Simulation summary

According to MACE-MPA-0 (machine-learned potential), the (010) surface of HfTiSiGe in P21/m (3.7 Å film) has a surface energy γ of 1.60 J/m^2.